Calculated properties

Crystal & Symmetry & System & Theory & Remark & Result \\
\hline
Nb(CH3O)5* + H* → Nb(CH3O)4* + CH3OH* on Si-terminated NbSi2(10-12) & - & - & harmonic transition-state theory on RPBE//rev-vdW-DF2 & the barrier may be far too high, as the path may not begin at the reactant's lowest pose & log10 of the forward rate constant in s⁻¹ at 200 °C, per site at unit coverages 0.1; log10 of the forward rate constant in s⁻¹ at 300 °C, per site at unit coverages 2.6; log10 of the forward rate constant in s⁻¹ at 400 °C, per site at unit coverages 4.3; log₁₀(k_−1/s⁻¹), reverse step, per site with θ = 1 for each reacting adsorbate, T = 300 °C 5.1 \\
one Ni atom on free-standing graphene with a divacancy whose 4 rim atoms each carry one H & - & - & r²SCAN+rVV10 & not checked against measurements; a trap on the path costs more to leave; leaving the opening costs more & out-of-plane migration barrier through the layer from the landing site 0.32 eV \\
ZnInGaO4 & R3m, #160 & iron at the zinc position, ordered structure, charge state +1, 5 unpaired electrons, phonon-carrier scattering neglected, defect concentration 1×10²⁰ cm⁻³, directionally averaged & PBEsol (partly with r²SCAN force constants) + T-matrix and Boltzmann transport & the same calculation in r2SCAN missed its lab check on dopants that give free carriers; leaves out scattering by the defect's spin or reorientation; the real, disordered material conducts heat much less well & lattice thermal conductivity at 300 K with defect scattering from the mass difference only 23.1 W m⁻¹ K⁻¹ \\
bare Cu(111) slab & - & reaction HfCp(NMe2)3 → C11H22HfN3* + H* (by C-H scission; HfCp(NMe2)3 = (cyclopentadienyl)tris(dimethylamido)hafnium) at a full inhibitor layer of aniline (bound by aniline → C6H6N* + ½ H2; 5.4 per nm²), less one molecule per cell,, 1.48 nm² periodic slab, gas held at 10 Pa & transition-state theory on rev-vdW-DF2//r²SCAN+rVV10 & not checked against measurements; a product has no bond to the surface, and might desorb; an unconfirmed saddle; with estimated vibrations & log10 of the site-normalised net rate (s⁻¹) at 150 °C, parallel reactions not considered -25.0; log10 of the site-normalised net rate (s⁻¹) at 250 °C, parallel reactions not considered -20.7; log10 of the site-normalised net rate (s⁻¹) at 350 °C, parallel reactions not considered -17.8 \\
gas-phase dissociative electron attachment e⁻ + ZnMe(iBu) → Zn(iBu) + CH3⁻ & - & - & B2GP-PLYP-D3(BJ)//ωB97X-D3(BJ) & not checked against measurements & thermochemical threshold at 0 K 3.07 eV \\
Co(0001) (clean surface) & - & surface Co atom (bonded to 9 Co, and to O of the adsorbate; 0.1 Å above the adsorbate-free surface's top heavy atom; one of 3 alike) beside intact adsorbed O2, coverage = 1.19/nm2 & r²SCAN ΔSCF on r²SCAN+rVV10 geometries & at best metastable, as a reacted form is lower; about the mean of a spin-split line & binding energy offset of the cobalt 2p3/2 photoemission peak from the substrate's own peak -0.03 eV; initial-state component of the Co 2p3/2 binding energy shift with respect to the substrate line -0.08 eV; final-state contribution to the Co 2p3/2 core-level shift relative to the substrate peak 0.05 eV \\
fluorine at the Σ17 (530)[001] symmetric tilt boundary of bcc Mo & - & site of lowest segregation energy, one solute atom per 0.87 nm² & DFT (r2SCAN) & - & minimum F-Mo distance from the solute 2.10 Å; F solute charge from Bader analysis -0.82 e; site volume of the F solute from Voronoi tessellation 12.6 Å³ \\
a free-standing (001) film of 6 cation layers cut from polar orthorhombic (Pca21) HfO2 & - & polar axis c, 1×2 cell, with 2 × (OH⁻ added on the positive face and H⁺ added on the negative face), doped with 2 Lu for Hf and 1 O vacancy per 52 Å² cell, dopants in the outermost cation layer at the polarization's positive face & PBEsol on r²SCAN+rVV10 geometries & the same calculation in r2SCAN+rVV10 missed its lab check; includes a lasting rearrangement of the host & segregation energy from the film's middle (negative if favorable) 0.104 eV per Lu \\